Computed values

When an Al(100) substrate with a pseudomorphic Co coating is calculated with rev-vdW-DF2 (remark: the same calculation in r2SCAN+rVV10 missed its lab check on wetting; a layer relaxed to another structure in this method), the energy cost per film atom of growing monolayer 1 from strain-free bulk metal (negative when wetting is favoured) is 0.54 eV, the energy cost per atom of growing monolayer 2 from strain-free bulk metal is 0.07 eV, the change in surface energy on adding the first monolayer, relative to the bulk metal is 1.06 J/m^2, the monolayer binding energy per adatom, relative to atoms in vacuum, for the first ML (> 0 if bound) is 4.63 eV and the energy per atom to bury the first monolayer beneath the top substrate layer is -1.53 eV.
We ran r2SCAN+rVV10 on an Ir(100) substrate with a pseudomorphic Ni coating (remark: this method missed its lab check on wetting) and found that its energy cost per film atom of growing monolayer 1 from strain-free bulk metal (negative when wetting is favoured) is -0.31 eV, its energy cost per atom of growing monolayer 2 from strain-free bulk metal is 0.19 eV, its energy cost per atom of growing monolayer 3 from strain-free bulk metal is 0.09 eV, its change in surface energy on adding the first monolayer, relative to the bulk metal is -0.67 J/m^2, its monolayer binding energy per adatom, relative to atoms in vacuum, for the first ML (> 0 if bound) is 5.16 eV and its energy per atom to bury the first monolayer beneath the top substrate layer is 0.50 eV.
We ran GGA-PBEsol on an Rh(111) substrate with a pseudomorphic Ta coating (remark: the same calculation in r2SCAN+rVV10 missed its lab check on wetting) and found that its energy cost per film atom of growing monolayer 1 from strain-free bulk metal (negative when wetting is favoured) is 0.21 eV, its energy cost per atom of growing monolayer 2 from strain-free bulk metal is 0.30 eV, its energy cost per atom of growing monolayer 3 from strain-free bulk metal is 0.52 eV, its change in surface energy on adding the first monolayer, relative to the bulk metal is 0.53 J/m^2, its monolayer binding energy per adatom, relative to atoms in vacuum, for the first ML (> 0 if bound) is 8.73 eV and its energy per atom to bury the first monolayer beneath the top substrate layer is -0.94 eV.
When an Ni(111) substrate with a pseudomorphic V coating is calculated with RPBE (remark: the same calculation in r2SCAN+rVV10 missed its lab check on wetting; the program warned about an electronic state), the energy cost per film atom of growing monolayer 1 from strain-free bulk metal (negative when wetting is favoured) is 0.39 eV, the change in surface energy on adding the first monolayer, relative to the bulk metal is 1.14 J/m^2 and the monolayer binding energy per adatom, relative to atoms in vacuum, for the first ML (> 0 if bound) is 4.45 eV.
We ran RPBE on an Pt(111) substrate with a pseudomorphic Nb coating (remark: the same calculation in r2SCAN+rVV10 missed its lab check on wetting) and found that its energy cost per film atom of growing monolayer 1 from strain-free bulk metal (negative when wetting is favoured) is -0.06 eV, its energy cost per atom of growing monolayer 2 from strain-free bulk metal is 0.02 eV, its energy cost per atom of growing monolayer 3 from strain-free bulk metal is 0.23 eV, its change in surface energy on adding the first monolayer, relative to the bulk metal is -0.14 J/m^2, its monolayer binding energy per adatom, relative to atoms in vacuum, for the first ML (> 0 if bound) is 6.45 eV and its energy per atom to bury the first monolayer beneath the top substrate layer is -1.38 eV.
When an Au(100) substrate with a pseudomorphic Os coating is calculated with r2SCAN+rVV10 (remark: this method missed its lab check on wetting), the energy cost per film atom of growing monolayer 1 from strain-free bulk metal (negative when wetting is favoured) is 2.88 eV, the energy cost per atom of growing monolayer 2 from strain-free bulk metal is -0.61 eV, the energy cost per atom of growing monolayer 3 from strain-free bulk metal is 1.09 eV, the change in surface energy on adding the first monolayer, relative to the bulk metal is 5.49 J/m^2, the monolayer binding energy per adatom, relative to atoms in vacuum, for the first ML (> 0 if bound) is 5.68 eV and the energy per atom to bury the first monolayer beneath the top substrate layer is -0.86 eV.
When pseudomorphic Rh on Ti(0001) is calculated with RPBE (remark: the same calculation in r2SCAN+rVV10 missed its lab check on wetting; the slab's magnetism may be an artefact), the energy cost per film atom of growing monolayer 1 from strain-free bulk metal (negative when wetting is favoured) is -1.08 eV, the energy cost per atom of growing monolayer 2 from strain-free bulk metal is 0.82 eV, the energy cost per atom of growing monolayer 3 from strain-free bulk metal is 0.19 eV, the change in surface energy on adding the first monolayer, relative to the bulk metal is -2.28 J/m^2, the monolayer binding energy per adatom, relative to atoms in vacuum, for the first ML (> 0 if bound) is 6.07 eV and the energy per atom to bury the first monolayer beneath the top substrate layer is 0.20 eV.
When an Nb(110) substrate with a pseudomorphic Re coating is calculated with rev-vdW-DF2 (remark: the same calculation in r2SCAN+rVV10 missed its lab check on wetting), the energy cost per film atom of growing monolayer 1 from strain-free bulk metal (negative when wetting is favoured) is 0.30 eV, the energy cost per atom of growing monolayer 2 from strain-free bulk metal is 0.58 eV, the energy cost per atom of growing monolayer 3 from strain-free bulk metal is 0.17 eV, the change in surface energy on adding the first monolayer, relative to the bulk metal is 0.63 J/m^2, the monolayer binding energy per adatom, relative to atoms in vacuum, for the first ML (> 0 if bound) is 7.78 eV and the energy per atom to bury the first monolayer beneath the top substrate layer is -0.47 eV.
We ran rev-vdW-DF2 on pseudomorphic Pt on V(100) (remark: the same calculation in r2SCAN+rVV10 missed its lab check on wetting) and found that its energy cost per film atom of growing monolayer 1 from strain-free bulk metal (negative when wetting is favoured) is -1.46 eV, its energy cost per atom of growing monolayer 2 from strain-free bulk metal is 0.28 eV, its energy cost per atom of growing monolayer 3 from strain-free bulk metal is 0.18 eV, its change in surface energy on adding the first monolayer, relative to the bulk metal is -2.65 J/m^2 and its energy per atom to bury the first monolayer beneath the top substrate layer is 0.78 eV.
We ran GGA-PBEsol on an Pd(100) substrate with a pseudomorphic Fe coating (remark: the same calculation in r2SCAN+rVV10 missed its lab check on wetting) and found that its energy cost per film atom of growing monolayer 1 from strain-free bulk metal (negative when wetting is favoured) is 0.39 eV, its energy cost per atom of growing monolayer 2 from strain-free bulk metal is 0.09 eV, its energy cost per atom of growing monolayer 3 from strain-free bulk metal is 0.00 eV, its change in surface energy on adding the first monolayer, relative to the bulk metal is 0.82 J/m^2, its monolayer binding energy per adatom, relative to atoms in vacuum, for the first ML (> 0 if bound) is 5.27 eV and its energy per atom to bury the first monolayer beneath the top substrate layer is -0.81 eV.
We ran RPBE on pseudomorphic Fe on Ag(111) (remark: the same calculation in r2SCAN+rVV10 missed its lab check on wetting) and found that its energy cost per film atom of growing monolayer 1 from strain-free bulk metal (negative when wetting is favoured) is 1.35 eV, its energy cost per atom of growing monolayer 2 from strain-free bulk metal is -0.03 eV, its energy cost per atom of growing monolayer 3 from strain-free bulk metal is 0.48 eV, its change in surface energy on adding the first monolayer, relative to the bulk metal is 2.81 J/m^2, its monolayer binding energy per adatom, relative to atoms in vacuum, for the first ML (> 0 if bound) is 2.92 eV and its energy per atom to bury the first monolayer beneath the top substrate layer is -0.44 eV.
When pseudomorphic Al on bare cubic TaN(100) is calculated with rev-vdW-DF2 (remark: the same calculation in r2SCAN+rVV10 missed its lab check on wetting; depends on the slab's thickness, as the crystal is unstable; a soft, vacancy-free slab, unlike the real crystal; the slab's layers can slide, which moves energies by 0.2 eV), the energy cost per film atom of growing monolayer 1 from strain-free bulk metal (negative when wetting is favoured) is 0.03 eV, the change in surface energy on adding the first monolayer, relative to the bulk metal is 0.05 J/m^2 and the monolayer binding energy per adatom, relative to atoms in vacuum, for the first ML (> 0 if bound) is 3.32 eV.
When pseudomorphic Cu on bare WC(0001), ending in W is calculated with RPBE (remark: the same calculation in r2SCAN+rVV10 missed its lab check on wetting), the energy cost per film atom of growing monolayer 1 from strain-free bulk metal (negative when wetting is favoured) is -0.24 eV, the energy cost per atom of growing monolayer 2 from strain-free bulk metal is 0.02 eV, the energy cost per atom of growing monolayer 3 from strain-free bulk metal is 0.13 eV, the change in surface energy on adding the first monolayer, relative to the bulk metal is -0.52 J/m^2 and the monolayer binding energy per adatom, relative to atoms in vacuum, for the first ML (> 0 if bound) is 3.28 eV.
We ran r2SCAN+rVV10 on a pseudomorphic Rh overlayer on bare θ-TaN(0001)-Ta (remark: this method missed its lab check on wetting; the slab's magnetism may be an artefact) and found that its energy cost per film atom of growing monolayer 1 from strain-free bulk metal (negative when wetting is favoured) is -1.19 eV, its energy cost per atom of growing monolayer 2 from strain-free bulk metal is 0.69 eV, its energy cost per atom of growing monolayer 3 from strain-free bulk metal is 0.23 eV, its change in surface energy on adding the first monolayer, relative to the bulk metal is -2.57 J/m^2 and its monolayer binding energy per adatom, relative to atoms in vacuum, for the first ML (> 0 if bound) is 6.98 eV.
When an Ta(100) substrate with a pseudomorphic Pt coating is calculated with rev-vdW-DF2 (remark: the same calculation in r2SCAN+rVV10 missed its lab check on wetting), the energy cost per film atom of growing monolayer 1 from strain-free bulk metal (negative when wetting is favoured) is -1.74 eV, the energy cost per atom of growing monolayer 2 from strain-free bulk metal is -0.08 eV, the energy cost per atom of growing monolayer 3 from strain-free bulk metal is 0.34 eV, the change in surface energy on adding the first monolayer, relative to the bulk metal is -2.56 J/m^2 and the energy per atom to bury the first monolayer beneath the top substrate layer is 1.14 eV.
When an Ag(110) substrate with a pseudomorphic W coating is calculated with rev-vdW-DF2 (remark: the same calculation in r2SCAN+rVV10 missed its lab check on wetting), the energy cost per film atom of growing monolayer 1 from strain-free bulk metal (negative when wetting is favoured) is 3.66 eV, the energy cost per atom of growing monolayer 2 from strain-free bulk metal is -0.48 eV, the energy cost per atom of growing monolayer 3 from strain-free bulk metal is 0.04 eV, the change in surface energy on adding the first monolayer, relative to the bulk metal is 4.91 J/m^2, the monolayer binding energy per adatom, relative to atoms in vacuum, for the first ML (> 0 if bound) is 5.07 eV and the energy per atom to bury the first monolayer beneath the top substrate layer is -0.98 eV.
When pseudomorphic Nb on single-layer MoS₂ is calculated with r2SCAN+rVV10 (remark: this method missed its lab check on wetting), the energy cost per film atom of growing monolayer 1 from strain-free bulk metal (negative when wetting is favoured) is 1.59 eV, the energy cost per atom of growing monolayer 2 from strain-free bulk metal is -0.02 eV, the energy cost per atom of growing monolayer 3 from strain-free bulk metal is 0.03 eV, the change in surface energy on adding the first monolayer, relative to the bulk metal is 2.93 J/m^2 and the monolayer binding energy per adatom, relative to atoms in vacuum, for the first ML (> 0 if bound) is 5.17 eV.
We ran GGA-PBEsol on an Al(100) substrate with a pseudomorphic Ir coating (remark: the same calculation in r2SCAN+rVV10 missed its lab check on wetting) and found that its energy cost per film atom of growing monolayer 1 from strain-free bulk metal (negative when wetting is favoured) is -0.05 eV, its energy cost per atom of growing monolayer 2 from strain-free bulk metal is 0.69 eV, its energy cost per atom of growing monolayer 3 from strain-free bulk metal is -0.10 eV, its change in surface energy on adding the first monolayer, relative to the bulk metal is -0.10 J/m^2, its monolayer binding energy per adatom, relative to atoms in vacuum, for the first ML (> 0 if bound) is 8.43 eV and its energy per atom to bury the first monolayer beneath the top substrate layer is -1.51 eV.
We ran r2SCAN+rVV10 on pseudomorphic Ti on clean TiC(100) (remark: this method missed its lab check on wetting) and found that its energy cost per film atom of growing monolayer 1 from strain-free bulk metal (negative when wetting is favoured) is 0.00 eV, its energy cost per atom of growing monolayer 2 from strain-free bulk metal is -0.25 eV, its energy cost per atom of growing monolayer 3 from strain-free bulk metal is 0.18 eV, its change in surface energy on adding the first monolayer, relative to the bulk metal is 0.00 J/m^2 and its monolayer binding energy per adatom, relative to atoms in vacuum, for the first ML (> 0 if bound) is 4.87 eV.
We ran r2SCAN+rVV10 on a pseudomorphic Nb overlayer on bare θ-TaN(0001)-Ta (remark: this method missed its lab check on wetting; the slab's magnetism may be an artefact) and found that its energy cost per film atom of growing monolayer 1 from strain-free bulk metal (negative when wetting is favoured) is -0.26 eV, its energy cost per atom of growing monolayer 2 from strain-free bulk metal is 0.13 eV, its energy cost per atom of growing monolayer 3 from strain-free bulk metal is 0.10 eV, its change in surface energy on adding the first monolayer, relative to the bulk metal is -0.57 J/m^2 and its monolayer binding energy per adatom, relative to atoms in vacuum, for the first ML (> 0 if bound) is 7.02 eV.
When an Fe(110) substrate with a pseudomorphic Co coating is calculated with r2SCAN+rVV10 (remark: this method missed its lab check on wetting; the reference is hcp Co, though this method puts fcc lower), the energy cost per film atom of growing monolayer 1 from strain-free bulk metal (negative when wetting is favoured) is -0.26 eV, the energy cost per atom of growing monolayer 2 from strain-free bulk metal is 0.02 eV, the energy cost per atom of growing monolayer 3 from strain-free bulk metal is -0.05 eV and the change in surface energy on adding the first monolayer, relative to the bulk metal is -0.73 J/m^2.
We ran rev-vdW-DF2 on an Mo(100) substrate with a pseudomorphic Ta coating (remark: the same calculation in r2SCAN+rVV10 missed its lab check on wetting) and found that its energy cost per film atom of growing monolayer 1 from strain-free bulk metal (negative when wetting is favoured) is -0.32 eV, its energy cost per atom of growing monolayer 2 from strain-free bulk metal is -0.13 eV, its energy cost per atom of growing monolayer 3 from strain-free bulk metal is -0.13 eV, its change in surface energy on adding the first monolayer, relative to the bulk metal is -0.52 J/m^2, its monolayer binding energy per adatom, relative to atoms in vacuum, for the first ML (> 0 if bound) is 8.58 eV and its energy per atom to bury the first monolayer beneath the top substrate layer is 0.12 eV.
When an Rh(110) substrate with a pseudomorphic Fe coating is calculated with rev-vdW-DF2 (remark: the same calculation in r2SCAN+rVV10 missed its lab check on wetting), the energy cost per film atom of growing monolayer 1 from strain-free bulk metal (negative when wetting is favoured) is -0.20 eV, the energy cost per atom of growing monolayer 2 from strain-free bulk metal is 0.34 eV, the energy cost per atom of growing monolayer 3 from strain-free bulk metal is 0.00 eV, the change in surface energy on adding the first monolayer, relative to the bulk metal is -0.32 J/m^2, the monolayer binding energy per adatom, relative to atoms in vacuum, for the first ML (> 0 if bound) is 5.24 eV and the energy per atom to bury the first monolayer beneath the top substrate layer is 0.11 eV.
When an Au(111) substrate with a pseudomorphic W coating is calculated with GGA-PBEsol (remark: the same calculation in r2SCAN+rVV10 missed its lab check on wetting), the energy cost per film atom of growing monolayer 1 from strain-free bulk metal (negative when wetting is favoured) is 1.78 eV, the energy cost per atom of growing monolayer 2 from strain-free bulk metal is -0.01 eV, the energy cost per atom of growing monolayer 3 from strain-free bulk metal is 0.41 eV, the change in surface energy on adding the first monolayer, relative to the bulk metal is 3.94 J/m^2, the monolayer binding energy per adatom, relative to atoms in vacuum, for the first ML (> 0 if bound) is 7.37 eV and the energy per atom to bury the first monolayer beneath the top substrate layer is -0.81 eV.
When pseudomorphic Cu on bare θ-TaN(0001), ending in Ta is calculated with r2SCAN+rVV10 (remark: this method missed its lab check on wetting; the slab's magnetism may be an artefact), the energy cost per film atom of growing monolayer 1 from strain-free bulk metal (negative when wetting is favoured) is -0.28 eV, the energy cost per atom of growing monolayer 2 from strain-free bulk metal is 0.12 eV, the energy cost per atom of growing monolayer 3 from strain-free bulk metal is 0.37 eV, the change in surface energy on adding the first monolayer, relative to the bulk metal is -0.61 J/m^2 and the monolayer binding energy per adatom, relative to atoms in vacuum, for the first ML (> 0 if bound) is 4.42 eV.
When an Pd(100) substrate with a pseudomorphic Ti coating is calculated with GGA-PBEsol (remark: the same calculation in r2SCAN+rVV10 missed its lab check on wetting), the energy cost per film atom of growing monolayer 1 from strain-free bulk metal (negative when wetting is favoured) is -0.49 eV, the energy cost per atom of growing monolayer 2 from strain-free bulk metal is -0.31 eV, the energy cost per atom of growing monolayer 3 from strain-free bulk metal is 0.09 eV, the change in surface energy on adding the first monolayer, relative to the bulk metal is -1.04 J/m^2, the monolayer binding energy per adatom, relative to atoms in vacuum, for the first ML (> 0 if bound) is 6.31 eV and the energy per atom to bury the first monolayer beneath the top substrate layer is -1.41 eV.
When pseudomorphic Ta on clean W-terminated WC(0001) is calculated with r2SCAN+rVV10 (remark: this method missed its lab check on wetting), the energy cost per film atom of growing monolayer 1 from strain-free bulk metal (negative when wetting is favoured) is -0.06 eV, the energy cost per atom of growing monolayer 2 from strain-free bulk metal is 0.06 eV, the energy cost per atom of growing monolayer 3 from strain-free bulk metal is 0.11 eV, the change in surface energy on adding the first monolayer, relative to the bulk metal is -0.14 J/m^2 and the monolayer binding energy per adatom, relative to atoms in vacuum, for the first ML (> 0 if bound) is 8.37 eV.
We ran rev-vdW-DF2 on an Al(111) substrate with a pseudomorphic Pt coating (remark: the same calculation in r2SCAN+rVV10 missed its lab check on wetting) and found that its energy cost per film atom of growing monolayer 1 from strain-free bulk metal (negative when wetting is favoured) is -0.80 eV, its energy cost per atom of growing monolayer 2 from strain-free bulk metal is 0.22 eV, its energy cost per atom of growing monolayer 3 from strain-free bulk metal is 0.17 eV, its change in surface energy on adding the first monolayer, relative to the bulk metal is -1.81 J/m^2 and its energy per atom to bury the first monolayer beneath the top substrate layer is -0.57 eV.
We ran RPBE on pseudomorphic Au on Ag(100) (remark: the same calculation in r2SCAN+rVV10 missed its lab check on wetting) and found that its energy cost per film atom of growing monolayer 1 from strain-free bulk metal (negative when wetting is favoured) is -0.10 eV, its energy cost per atom of growing monolayer 2 from strain-free bulk metal is 0.05 eV, its energy cost per atom of growing monolayer 3 from strain-free bulk metal is 0.02 eV, its change in surface energy on adding the first monolayer, relative to the bulk metal is -0.19 J/m^2, its monolayer binding energy per adatom, relative to atoms in vacuum, for the first ML (> 0 if bound) is 2.56 eV and its energy per atom to bury the first monolayer beneath the top substrate layer is 0.00 eV.
When an Re(0001) substrate with a pseudomorphic Cu coating is calculated with rev-vdW-DF2 (remark: the same calculation in r2SCAN+rVV10 missed its lab check on wetting), the energy cost per film atom of growing monolayer 1 from strain-free bulk metal (negative when wetting is favoured) is -0.17 eV, the energy cost per atom of growing monolayer 2 from strain-free bulk metal is 0.00 eV, the energy cost per atom of growing monolayer 3 from strain-free bulk metal is 0.10 eV, the change in surface energy on adding the first monolayer, relative to the bulk metal is -0.42 J/m^2, the monolayer binding energy per adatom, relative to atoms in vacuum, for the first ML (> 0 if bound) is 3.77 eV and the energy per atom to bury the first monolayer beneath the top substrate layer is 1.14 eV.
When an Ta(100) substrate with a pseudomorphic Ti coating is calculated with r2SCAN+rVV10 (remark: this method missed its lab check on wetting), the energy cost per film atom of growing monolayer 1 from strain-free bulk metal (negative when wetting is favoured) is -0.62 eV, the energy cost per atom of growing monolayer 2 from strain-free bulk metal is 0.24 eV, the energy cost per atom of growing monolayer 3 from strain-free bulk metal is 0.06 eV, the change in surface energy on adding the first monolayer, relative to the bulk metal is -0.91 J/m^2, the monolayer binding energy per adatom, relative to atoms in vacuum, for the first ML (> 0 if bound) is 5.49 eV and the energy per atom to bury the first monolayer beneath the top substrate layer is 0.87 eV.
We ran rev-vdW-DF2 on an V(100) substrate with a pseudomorphic Rh coating (remark: the same calculation in r2SCAN+rVV10 missed its lab check on wetting) and found that its energy cost per film atom of growing monolayer 1 from strain-free bulk metal (negative when wetting is favoured) is -1.18 eV, its energy cost per atom of growing monolayer 2 from strain-free bulk metal is 0.84 eV, its energy cost per atom of growing monolayer 3 from strain-free bulk metal is 0.09 eV, its change in surface energy on adding the first monolayer, relative to the bulk metal is -2.13 J/m^2, its monolayer binding energy per adatom, relative to atoms in vacuum, for the first ML (> 0 if bound) is 7.29 eV and its energy per atom to bury the first monolayer beneath the top substrate layer is 0.57 eV.